Simulation summary

CTGS (Ca3Ga3Si2TaO14), N_O (next to 1 Ga and 1 Si), 1 in 28
functional: SevenNet-0+D3(BJ) (machine-learned potential)
substitution energy: 4.87 eV

Ca4Cd3Ag (space group Im-3m)
functional: PET-OMat-S (machine-learned potential)
shear modulus (Hill average): 15.66 GPa
Young's modulus (Hill average): 40.10 GPa
highest zone-centre vibration of the computed cell: 177.5 cm⁻¹
energy of mixing from CaAg and CaCd in the Pm-3m structure: 10.60 meV/atom
Poisson's ratio (Hill average): 0.280
longitudinal speed of sound in a polycrystal: 3.375 km/s

In7GaSe8 (space group Cm), two-dimensional crystal, 2 layers
functional: DFT-LDA
remark: doubtful
ionization potential: 5.66 eV

Ca3Bi3As2PS3 (space group Cm)
functional: r2SCAN meta-GGA
volume: 25.6 Å³/atom

Cs2AgFeCl6 (space group Fm-3m), (110) surface, 14.3 Å film
functional: HSE06 hybrid DFT
remark: not the ground state
largest spin moment on one atom: 4.165 μB

(11-20)-oriented HgZn3Se4 surface (space group P3m1), 8.1 Å film
functional: HISS
remark: doubtful: it includes the strain energy of another functional's geometry
surface energy: 0.26 J/m2

MoMnAs, (110) slab, about 8 Å thick (on the ordered crystal's own axes), with Cr for the outermost Mn
functional: PBEsol+DMFT
largest lasting moment of a d shell in the paramagnet: 1.620 μB
largest instantaneous moment of a d shell: 2.507 μB

(100)-oriented ZrTiSi surface (space group P4/nmm), 9.4 Å film
functional: DFT-LDA
work function: 3.98 eV

Mn2GeSe4 (space group I-42m)
functional: r2SCAN meta-GGA
remark: not the ground state
largest spin moment on one atom: 4.420 μB

(100)-oriented CaYAgS3 surface (space group P21/m), 14.6 Å film
functional: HSE06 hybrid DFT
electron affinity: 4.19 eV

ScPdAu4, (010) slab, about 9 Å thick (on the ordered crystal's own axes), with Ag for the outermost Au
functional: r2SCAN meta-GGA
density of states within about 0.2 eV of the Fermi level: 0.487 states/eV per atom

(010)-oriented CoSi surface (space group P21/c), 8.7 Å film
functional: HSE06 hybrid DFT
remark: doubtful: it includes the strain energy of another functional's geometry
surface energy: 2.35 J/m2

CrSCl (space group Pmmn), two-dimensional crystal, 2 layers
functional: HLE17
ionization potential: 8.57 eV

Mg2Er Laves phase
functional: r2SCAN meta-GGA
magnetic moment: 0.95 μB/atom

In3Ga2P5 (space group I-4m2), (100) surface, 6.0 Å film
functional: sX-LDA
computed band gap: 0.72 eV

ZrRuIn, (010) slab, about 12 Å thick ({001} on the underlying tetragonal axes), with Cd for the outermost In
functional: HSE06 hybrid DFT
density of states within about 0.2 eV of the Fermi level: 0.673 states/eV per atom

Pb2Sn2S3Se (space group Pm)
functional: r2SCAN meta-GGA
computed gap between filled and empty levels: 0.084 eV

Ti4AuSbN2 (space group P-6m2), neutral N vacancy, 32-atom cell
functional: HSE12
density of states within about 0.4 eV of the Fermi level: 0.459 states/eV per atom

Zn4S2SeTe (space group P3m1), neutral Se-on-S antisite (site 2 of 4), 48-atom cell, from the pure elements
functional: r2SCAN meta-GGA
formation energy: 0.20 eV

Ba3NiO4 (space group R-3c)
functional: DFT (PBEsol)
magnetic moment: 0.25 μB/atom

Ba8Zn3HgO12 (space group P1)
functional: DFT (PBEsol)
volume: 17.5 Å³/atom

TaSi2C3 (space group I-4m2), (100) surface, 6.3 Å film
functional: DFT (PBEsol)
surface energy: 1.95 J/m2

TiNiGe (space group P-62m)
functional: DFT (PBEsol)
bulk modulus: 175 GPa

Ba3HfTiMnO9 (space group P3m1)
functional: LDA+U
remark: doubtful: it includes the strain energy of another functional's geometry
energy of mixing from Ba3Hf2MnO9 and Ba3Ti2MnO9 in the P-3m1 structure: -0.297 meV/atom